{"compound": "MgAlGaSnAs4", "space_group": "#82", "method": "N12", "cell volume per atom [Å3/atom]": 25}
{"compound": "OsIr7", "space_group": "#225", "method": "MS0", "cell volume per atom [Å3/atom]": 14}